First-principles data

Calculations on Ba2 P3 Pd1 [P2₁/c] (r2SCAN-relaxed structure, a < b < c) with LAK + Boltzmann transport with a constant mean free path (remark: the same calculation in r2SCAN missed its lab check; without dispersion, so weakly bound layers or chains may lie too far apart; so anisotropic that a polycrystal's value can lie far from the mean) yield an apparent carrier density from the size of the mean Hall coefficient at 295 K of 3.87 ×10²² cm⁻³ and a Hall mobility at 295 K per nm of mean free path of 0.344 cm²/(V s).
With RPBE//r²SCAN+rVV10, we obtain for tetrakis(dimethylamido)molybdenum adsorbed on clean (0001) facet of Co (in-plane cell area 0.84 nm²) (remark: not checked against measurements; crowded by its periodic images) a molecular adsorption energy (negative if bound) of 0.77 eV.
With DFT (LDA), we obtain for wurtzite AlN with Mg on 25% of the cation sites and V on 12.5% of the cation sites (stress-free, one quasi-random Al30Mg12V6N48 cell) (remark: the same calculation in r2SCAN+rVV10 missed its lab check; the gap is narrow, which makes responses unsure) an electromechanical coupling kt² of 11.9 %.
With r²SCAN-D4/SMD//B3LYP-D4, we obtain for the aqueous cleavage of the Si-Sn bond of Si(OH)3-SnH3 (a cluster model of SiGeSn) by OH⁻ (3 further explicit waters, etchant at 1 mol/L, associative path) (remark: this method missed its lab check; the change with temperature is unreliable) a log10 of the Eyring rate per bond in s⁻¹ (80 °C, 1 mol/L of etchant) of 4.8.
With DD-r²SCAN, we obtain for Hfᵢ in monoclinic HfO₂ [P2₁/c] (total spin moment of 1 μB in the +3 charge state and 0 μB in the +2 charge state) (remark: the host also self-traps holes; such values missed their lab check) an emission width at 0 K (hole capture at charge +2) of 0.45 eV.
With DFT-r2SCAN, we obtain for the Si adatom on the mixed Hf/Si-terminated HfSi(001) surface (FeB structure) (non-reconstructed surface, lowest-γ termination) (remark: this method missed its lab check on pure metals' adatoms; a lower path may exist; this ideal face wouldn't be stable in equilibrium) a migration barrier (across [010]) of 1.93 eV.
With r²SCAN-D4//ωB97X-D3(BJ), we obtain for the gas-phase dissociative electron attachment e⁻ + ZrMeF3 → ZrF3⁻ + CH3 (remark: not checked against measurements) a thermochemical threshold energy at 0 K of 2.14 eV.
Calculations on the reaction SnF(OH)₃(g) + e⁻ → Sn(OH)₃⁺(g) + F(g) + 2e⁻ with ωB97M-V//ωB97X-D3(BJ) (remark: not checked against measurements) yield a thermochemical threshold energy at 0 K of 12.86 eV.
Calculations on the aqueous-phase complex formation equilibrium [In(H₂O)₆]³⁺ + C₂F₃O₂⁻ ⇄ [In(C₂F₃O₂)(H₂O)₅]²⁺ + H₂O (ligand, in any protonation state: trifluoroacetate) with PBE0-D3(BJ)/SMD//B3LYP-D4 with 12 explicit outer waters (remark: the same calculation in ωB97M-V/SMD missed its lab check; the method's mean absolute error on like measurements is 2.2 log units) yield a log10 of the binding constant at 25 °C of 3.1.
With RPBE on rescaled r²SCAN geometries, we obtain for a free-standing 0.7 nm thick (10-10) film of Ru [P63/mmc] (6 atomic layers, both faces Ru-terminated and cut 0.78 Å above the next layer, with 8.7 H atoms/nm² adsorbed in an ordered layer on the top face) (remark: functionals differ widely on its moments) a density of states at the Fermi level (per atom of the conductor) of 1.26 states/(eV atom).
With DFT-PBEsol, we obtain for the band of the rock of CH3 bonded to N (mixed with the Hf-N stretch of N bonded to two C and Hf; the 4th highest in wavenumber of 4 such; one mode per cell) at the reacting site after the step N-H* + HfCp(NMe2)3 → N-Hf(C5H5)(NMe2)2* + HNMe2 on β-Si₃N₄(0001) with NH₂ and NH coverages of 6.0 and 6.0 nm⁻² (1.5 nm² per periodic cell) (remark: not checked against measurements; the product may have lower forms; less sure, as it couples to atoms that were held; rough, from few k-points) an infrared intensity (per cell, summed over both in-plane directions) of 10 km/mol.
With DFT-PBEsol, we obtain for a single Cu atom adsorbed at the B step edge (triangular microfacet) of Au(111) an energy at the step's foot relative to the terrace of -0.632 eV.
Calculations on the (111) CTB in Cd1 Te1 [F-43m] (rotational twin, 3% compressive strain normal to the plane, including the work against the corresponding constant stress, periodic images 36 Å apart) with DFT-r2SCAN (remark: not checked against measurements) yield a calculated band gap without the fault of 1.163 eV.
With DFT-PBEsol, we obtain for a rutile cell of 16 TiO₂ formula units with 2 Ti replaced with Er and 1 O atom removed (lowest-energy ordering found, stress-free lattice, symmetry P1, ideal rutile axes chosen so that a ≤ b, single domain, mechanically clamped response at 0 K) (remark: the same calculation in r2SCAN+rVV10 missed its lab check; the rutile cell can't hold a distortion that may lower it; the cell is polar, so this may be a frozen ferroelectric's response; undoped rutile TiO2 comes out much too soft) a lowest principal static permittivity of 34.7, a middle principal static permittivity of 84.3 and a highest principal static permittivity of 153.
Calculations on the gas-phase dissociative ionization e⁻ + AlH(nPr) → AlH⁺ + nPr + 2 e⁻ with PBE0-D3(BJ)//ωB97X-D3(BJ) (remark: not checked against measurements) yield a thermochemical threshold energy at 0 K of 9.97 eV.
With RPBE//r²SCAN+rVV10, we obtain for the reaction Co(HCOO)2* → Co vacancy + Co(HCOO)2(g) at a top Co atom (originally bonded to 5 Cl) on CoCl2(10-14) (1.49 nm² cell) (remark: not checked against measurements; its electronic state is in doubt) a desorption energy of the etch product of 0.43 eV.
With scalar-relativistic r²SCAN, we obtain for an isolated W⁰–Ir⁰ atom pair (lowest-energy state found, with respect to the isolated atoms) (remark: not checked against measurements) an interaction energy (1 Å apart) of 285.1 eV.
With r²SCAN+rVV10, we obtain for a freestanding (10-10)-oriented film of wurtzite ZnO (P63mc, 6 cation layers thick) (unpassivated) (remark: not checked against measurements) a surface energy (mean of both faces) of 1.29 J/m2, an energy relative to the bulk wurtzite (P63mc) phase of 225.9 meV per cation and a magnitude of the difference between its faces' vacuum levels of 0.01 eV.
Calculations on Cᵢ in c-BP (charge state +1, 1 unpaired electron) with DFT-r2SCAN yield an on-site force constant of C (softest direction) of 6.2 eV/Å², an on-site force constant of C (intermediate direction) of 35.0 eV/Å² and an on-site force constant of C (stiffest direction) of 44.3 eV/Å².
With r²SCAN with a full core hole, we obtain for an O atom (neighbours Zn at 1.98 Å (which has 4 O), Zn at 2.00 Å (4 O), In at 2.14 Å (6 O), Zn at 2.16 Å (4 O)) in indium zinc oxide (amorphous, 1 In per 1 Zn) (pristine, quenched model 3, 1 eV broadening, energies calibrated against the measured ZnO peak) (remark: such values missed their lab check; a learned potential made the glass) an onset of the O K-edge absorption (where the cross-section reaches 0.25 Mb) of 531.74 eV, a centroid of the O K-edge absorption (over 528 to 548 eV) of 538.36 eV, a peak energy of the O K-edge absorption (1st of 3 peaks) of 533.6 eV, a peak energy of the O K-edge absorption (2nd of 3 peaks) of 535.7 eV and a peak energy of the O K-edge absorption (3rd of 3 peaks) of 539.4 eV.
Calculations on the band of the Mg-O stretch of OH bonded to three Mg (2 modes per cell) at the reacting site after the step O-H* + MoO2Cl2 → O-MoO2Cl* + HCl on hydroxylated MgO(111), with 13.1 bridging OH per nm² (0.9 nm² cell) with DFT-PBEsol (remark: not checked against measurements; the product may have lower forms; less sure, as it couples to atoms that were held) yield an infrared intensity (per cell, field normal to the surface) of 0.4 km/mol.
Calculations on a Ga atom (with a share of the trapped electrons; neighbours O at 1.86, 1.87 and 1.91 Å; nearest metal In at 2.64 Å; 2.85 Å from the defect) at interstitial H (charge -1; as a hydroxyl; nearest metals Zn at 2.7 Å, In at 2.8 Å, Ga at 2.8 Å, In at 3.0 Å and Zn at 3.1 Å) in a-InGaZnO₄ (low density, 5.24 g/cc) with r²SCAN ΔSCF (remark: not checked against measurements; a learned potential made the glass; metals trap two of the electrons, and in HSE06 such forms are almost never as stable as charge +1; includes a lasting rearrangement of the glass; without the cell's charged background, about 0.2 eV higher per unit of positive charge) yield a core-level Ga 2p binding-energy shift (relative to its element's mean in the defect-free film) of -0.58 eV.
With LDA on r²SCAN geometries, we obtain for the (111) CTB in In1 P1 [F-43m] (rotational twin, in-plane biaxial tension, ε = +2%) a step in an electron's potential energy across the fault (going towards the cation face) of 0.018 eV.
Calculations on Si₂H₆* dissociation to 2 SiH₃* on Mo(110) pre-covered with 8.9 Cl atoms/nm² (slab cell with a surface area of 1.12 nm²) with rev-vdW-DF2 (remark: not checked against measurements; an adsorbed state may be short-lived; the layer rearranges into a higher form than its reference, and a lower one may exist) yield a reaction energy (each species adsorbed separately) of 0.49 eV.
With LAK on r²SCAN geometries, we obtain for an O atom (neighbours In at 2.11 Å (which has 5 O), In at 2.14 Å (6 O), In at 2.18 Å (5 O); 2.56 Å from the defect) at an O vacancy (charge +2; the missing O was bonded to 1 In, 2 Ga and 1 Zn; nearest metals In at 2.2 Å, Ga at 2.2 Å, Ga at 2.4 Å, Zn at 3.1 Å and Ga at 3.2 Å) in non-crystalline In–Ga–Zn oxide with [In]:[Ga]:[Zn] = 4:2:3 (remark: such values missed their lab check; a learned potential made the glass; the structure isn't a minimum in HSE06) a quadrupole coupling C_Q of ¹⁷O of 4.42 MHz and a field-gradient asymmetry η of 0.54.
Calculations on the gas-phase dissociation AlMe2(OMe)⁻ → AlMe2⁻ + OCH3 with ωB97M-V//ωB97X-D3(BJ) (remark: not checked against measurements; the ion is at best metastable) yield a dissociation energy at 0 K of 3.90 eV.
With LAK on r²SCAN geometries, we obtain for a Ga atom (bonded to 5 O; to 4 O without the defect; 2.50 Å from the defect) at interstitial H (charge -1; as a hydroxyl; nearest metals Zn at 2.5 Å, Ga at 2.5 Å, In at 2.8 Å, Zn at 2.8 Å and In at 3.0 Å) in amorphous In-Ga-Zn oxide (In:Ga:Zn = 2:2:1) (remark: such values missed their lab check; a learned potential made the glass; metals trap two of the electrons, and in HSE06 such forms are almost never as stable as charge +1; the sign means little, as η is near 1) a quadrupole coupling C_Q of ⁷¹Ga of 11.3 MHz.
Calculations on the band of the O-H stretch of hydrogen-bonded OH bonded to Si (one mode per cell) on amorphous SiO₂ with surface trimethylsilyloxy (2.1 nm⁻²) and OH (2.1 nm⁻²) species (1.5 nm² per periodic cell) with r²SCAN+rVV10 (remark: not checked against measurements; one small patch, and a learned potential made the glass) yield an infrared intensity (per cell, field normal to the surface) of 30 km/mol.
With ωB97X-D3(BJ), we obtain for gaseous AsF⁻ (doublet, anion of: arsenic monofluoride) a Hirshfeld charge on the As atom of -0.67 e, a Hirshfeld charge on the F atom of -0.34 e, a Hirshfeld spin population on the As atom of 0.94 and a Hirshfeld spin population on the F atom of 0.06.
Calculations on the Mo/o-Hf₀.₅Zr₀.₅O₂/Mo stack in short circuit ((001)-oriented Pca2_1 film, (110)-oriented metal) (8 cation planes thick, ordered alloy, bcc Mo strained to fit the film, abrupt single-domain model, polarization counted from cubic fluorite, with W in place of all the outermost cations and 1 O added for each outermost cation at its top interface, polarized away from the top interface, planes counted from the interface that the polarization points away from) with r²SCAN+rVV10 (remark: not checked against measurements; the film became distorted at an interface) yield a density of states at the Fermi level in cation plane 7 of 0.0068 per eV per cation and a density of states at the Fermi level in cation plane 8 of 0.15 per eV per cation.
Calculations on N1 Ti1 [Fm-3m] ((111)[-1-12] shear loading, all other σ_ij = 0) with DFT-r2SCAN (remark: past the first instability in r2SCAN) yield a strain energy (at 17.5% shear strain) of 168.6 meV/atom, a strain energy (at 21% shear strain) of 229.3 meV/atom, a strain energy (at 24.5% shear strain) of 291.4 meV/atom and a strain energy (at 28% shear strain) of 352.5 meV/atom.
With transition-state theory on ωB97M-V//PBE0-D3(BJ), we obtain for the gas-phase reaction Rh(hfac)(C2H4)2 + H2 → RhH(C2H4)2 + Hhfac (hfac: hexafluoroacetylacetonato) (remark: not checked against measurements; the saddle lies below the separated products; oxidative addition wasn't searched) a log10 of the rate per molecule in s⁻¹ under 100 Pa of the co-reactant (200 °C) of -8.0, a log10 of the rate per molecule in s⁻¹ under 100 Pa of the co-reactant (300 °C) of -5.8 and a log10 of the rate per molecule in s⁻¹ under 100 Pa of the co-reactant (400 °C) of -4.2.